We ran r²SCAN on monoclinic Ca$_{15}$Bi$_{32}$ZnO$_{64}$ (#12) and found that its density is 7.24 g/cm³, its energy above competing phases is 31 meV/atom and its cohesive energy is 4.38 eV/atom.
We ran r²SCAN on orthorhombic Sr$_{2}$CuSi$_{3}$ (#69) and found that its density is 3.96 g/cm³, its energy above competing phases is -78 meV/atom, its cohesive energy is 4.13 eV/atom and its states at Fermi level is 0.13 per eV per atom.
When monoclinic Li$_{5}$GaGe$_{2}$O$_{8}$ (#4) is calculated with r²SCAN, the density is 3.70 g/cm³, the energy above competing phases is 22 meV/atom and the cohesive energy is 4.71 eV/atom.
We ran r²SCAN on orthorhombic Tm$_{2}$InTe (#63) and found that its density is 8.82 g/cm³, its energy above competing phases is -23 meV/atom and its states at Fermi level is 0.46 per eV per atom.
We ran r2SCAN+rVV10 on monoclinic RbGaSe$_{2}$ (#15) and found that its density is 4.21 g/cm³, its energy above competing phases is 43 meV/atom and its cohesive energy is 3.42 eV/atom.
When orthorhombic TaCoB$_{2}$ (#62) is calculated with r²SCAN, the density is 11.56 g/cm³, the energy above competing phases is 18 meV/atom, the cohesive energy is 6.88 eV/atom and the states at Fermi level is 0.33 per eV per atom.
When tetragonal SnV$_{2}$O$_{6}$ (#136) is calculated with r2SCAN+rVV10, the density is 5.58 g/cm³, the energy above competing phases is 27 meV/atom and the cohesive energy is 5.79 eV/atom.
We ran r²SCAN on tetragonal CaCu$_{2}$Si$_{2}$ (#139) and found that its density is 4.62 g/cm³, its energy above competing phases is -35 meV/atom, its cohesive energy is 4.27 eV/atom and its states at Fermi level is 0.29 per eV per atom.
We ran r²SCAN on orthorhombic HfTi$_{2}$N (#65) and found that its density is 8.07 g/cm³, its energy above competing phases is -24 meV/atom, its cohesive energy is 6.25 eV/atom and its states at Fermi level is 0.39 per eV per atom.
We ran r²SCAN on Mg3Ta2O8 (C2/c) and found that its density is 5.84 g/cm³, its energy above competing phases is 57 meV/atom and its cohesive energy is 6.42 eV/atom.
When tetragonal Sr$_{3}$Ga$_{2}$O$_{6}$ (#139) is calculated with r²SCAN, the density is 5.52 g/cm³, the energy above competing phases is 15 meV/atom and the cohesive energy is 5.18 eV/atom.
We ran r²SCAN on orthorhombic BiTiNbO$_{6}$ (#33) and found that its density is 6.68 g/cm³, its energy above competing phases is 12 meV/atom and its cohesive energy is 6.02 eV/atom.
When triclinic Ag$_{24}$FeSb$_{7}$O$_{32}$ (#1) is calculated with HSEsol, the density is 7.78 g/cm³ and the energy above competing phases is 35 meV/atom.
We ran r²SCAN on Ho2HfPt9 (P4/mmm) and found that its density is 18.82 g/cm³, its energy above competing phases is 1 meV/atom and its states at Fermi level is 0.51 per eV per atom.
In experiments on Na2In2GeSe6 (Cc), the density is 4.38 g/cm³ (monoclinic, calculated from X-ray cell). We ran r2SCAN+rVV10 on Na2In2GeSe6 (Cc) and found that its density is 4.38 g/cm³, its energy above competing phases is -5 meV/atom and its cohesive energy is 3.35 eV/atom.
We ran r²SCAN on orthorhombic MgSnN$_{2}$ and found that its density is 5.10 g/cm³, its energy above competing phases is -111 meV/atom and its cohesive energy is 4.14 eV/atom.
When AgAuSe (C2/m) is calculated with r²SCAN, the density is 9.24 g/cm³, the energy above competing phases is 6 meV/atom, the cohesive energy is 3.05 eV/atom and the states at Fermi level is 0.06 per eV per atom.
We ran r2SCAN+rVV10 on rock-salt YO and found that its density is 6.37 g/cm³, its cohesive energy is 6.67 eV/atom and its states at Fermi level is 0.384 per eV per atom.
We ran r²SCAN on Pd4Cu3Si (I4/mmm) and found that its density is 10.15 g/cm³, its energy above competing phases is 30 meV/atom and its states at Fermi level is 0.31 per eV per atom.
When trigonal RbPr$_{2}$Te$_{3}$ (#164) is calculated with r2SCAN+rVV10, the density is 5.65 g/cm³, the energy above competing phases is 1 meV/atom and the states at Fermi level is 0.29 per eV per atom.
We ran r²SCAN on tetragonal Al$_{2}$GeS (#122) and found that its density is 3.02 g/cm³, its energy above competing phases is 41 meV/atom and its cohesive energy is 4.01 eV/atom.
When cubic TaMn (#221) is calculated with PBEsol, the density is 14.14 g/cm³, the energy above competing phases is -46 meV/atom and the states at Fermi level is 0.25 per eV per atom.
We ran r²SCAN on Cd2Ta2O7 (Fd-3m) and found that its density is 8.27 g/cm³, its energy above competing phases is -24 meV/atom and its cohesive energy is 5.95 eV/atom.
When orthorhombic LiNb$_{2}$O$_{5}$ (#65) is calculated with HSE06, the density is 4.50 g/cm³ and the energy above competing phases is 98 meV/atom.